First-principles data

With PBEsol, we obtain for CoSr3O6 (C2/m) (keeping the Ba3CoO6 lattice) a spin polarisation near the Fermi level of -97.25 % and a largest spin moment on one atom of 1.503 μB.